Calculated properties

non-crystalline InGaZnO4, O atom (bonded to 1 In, 2 Ga and 1 Zn; 3.60 Å from the defect) at interstitial H (charge +1; as a hydroxyl; nearest metals Ga at 2.5 Å, Zn at 2.5 Å, Zn at 2.7 Å, Ga at 2.7 Å and Ga at 2.8 Å) by LAK on r2SCAN geometries (remark: such values missed their lab check; a learned potential made the glass; includes a lasting rearrangement of the glass) -> ¹⁷O quadrupole coupling constant (C_Q) 2.83 MHz
a-InGaZnO (In:Ga:Zn = 2:2:1), O atom (bonded to 3 Ga; 2.62 Å from the defect) at interstitial H (charge -1; as H on metal; nearest metals In at 2.0 Å, Ga at 2.1 Å, In at 2.2 Å, Ga at 2.6 Å and Ga at 3.0 Å) by LAK on r2SCAN geometries (remark: such values missed their lab check; a learned potential made the glass; usually not the lowest form at this charge) -> ¹⁷O quadrupole coupling constant (C_Q) 5.75 MHz
a-InGaZnO (In:Ga:Zn = 3:2:1), O atom (of a hydroxyl; neighbours Ga at 2.02 Å (which has 5 O), Zn at 2.19 Å (5 O), In at 2.34 Å (4 O); H at 0.973 Å; 0.97 Å from the defect) at interstitial H (charge -1; as a hydroxyl; nearest metals Zn at 2.6 Å, Ga at 2.6 Å, In at 2.8 Å, Ga at 2.9 Å and Zn at 3.3 Å) by HSE06 on r2SCAN geometries (remark: such values missed their lab check; a learned potential made the glass; metals trap two of the electrons, and in HSE06 such forms are almost never as stable as charge +1; includes a lasting rearrangement of the glass) -> ¹⁷O quadrupole coupling constant (C_Q) -6.22 MHz, asymmetry ηQ of the quadrupole coupling tensor 0.16
a-InGaZnO (In:Ga:Zn = 1:2:1), O atom (bonded to 1 In, 1 Ga and 1 Zn; 2.81 Å from the defect) at an O vacancy holding one H (charge -1; as H on metal; the missing O was bonded to 1 In, 2 Ga and 1 Zn; nearest metals Zn at 1.8 Å, In at 2.2 Å, Ga at 2.4 Å, Ga at 3.1 Å and Zn at 3.4 Å) by DFT-r2SCAN (remark: such values missed their lab check; a learned potential made the glass; it may ionize in a larger cell; metals trap two of the electrons, and in HSE06 such forms are almost never as stable as charge +1) -> ¹⁷O quadrupole coupling constant (C_Q) 5.17 MHz, asymmetry ηQ of the quadrupole coupling tensor 0.40